Compound, Symmetry, System, Theory, Result
NbW3S7Te, "P3m1, #156", "neutral v_S (site 1 of 7), 36-atom host supercell", HSE06+D3(BJ), electronic density of states near the Fermi level (within about 0.4 eV) 0.192 states/eV per atom
Ti4C2AsSe, P-6m2, -, v2-sregTM, electronic density of states near the Fermi level (within about 0.4 eV) 0.466 states/eV per atom
Ba4Mg3, "I4/mmm, #139", -, r2SCAN, electronic density of states near the Fermi level (within about 0.4 eV) 0.970 states/eV per atom
Ni5Si, "Cmmm, #65", "neutral N_i, 36-atom host supercell", r2SCAN, electronic density of states near the Fermi level (within about 0.4 eV) 0.824 states/eV per atom; degree of spin polarisation around E_F -32.95 %; largest single-site spin moment (m_max) 0.371 μ_B
CaIr4Zn8, "I4/mmm, #139", "neutral Ca_Ir, 26-atom host supercell", optB88-vdW, electronic density of states near the Fermi level (within about 0.4 eV) 0.396 states/eV per atom
Zr3CN2, "P-6m2, #187", "B_C, 1 out of 6", r2SCAN, electronic density of states near the Fermi level (within about 0.4 eV) 0.251 states/eV per atom
Ca2MgPt4Al3, "P-4m2, #115", "In_Mg, 1 out of 4", PBEsol, electronic density of states near the Fermi level (within about 0.4 eV) 0.437 states/eV per atom
Ba2Pt3AgSn4, "P-4m2, #115", "Zn_Sn (site 1 of 3), 1 out of 16", HISS, electronic density of states near the Fermi level (within about 0.4 eV) 0.408 states/eV per atom
ordered Sc2In0.5Ga0.5, "Amm2, #38", -, r2SCAN, electronic density of states near the Fermi level (within about 0.4 eV) 1.114 states/eV per atom
Sc4GaTe2Se, "P2/m, #10", "neutral Ga_Sc (next to 2 Ga, 1 Se and 3 Te), 32-atom host supercell", r2SCAN, electronic density of states near the Fermi level (within about 0.4 eV) 0.380 states/eV per atom
LaCoPdP2, "Cmme, #67", -, PBEsol, electronic density of states near the Fermi level (within about 0.4 eV) 0.459 states/eV per atom
Mg2RhIn3, Pmma, "neutral H interstitial, 24-atom cell", r2SCAN+D3(BJ)-ATM, electronic density of states near the Fermi level (within about 0.4 eV) 0.279 states/eV per atom
MgTiCu4In2, "P4/mmm, #123", -, PBEsol, electronic density of states near the Fermi level (within about 0.4 eV) 0.356 states/eV per atom
Sc4SiAsS2, "P2/m, #10", "P_As, 1 out of 4", r2SCAN+SOC, electronic density of states near the Fermi level (within about 0.4 eV) 0.267 states/eV per atom
NbW2SnS8, "P3m1, #156", -, MS1, electronic density of states near the Fermi level (within about 0.4 eV) 0.226 states/eV per atom
RuPtGa2, "P4/mmm, #123", -, PBEsol, electronic density of states near the Fermi level (within about 0.4 eV) 0.308 states/eV per atom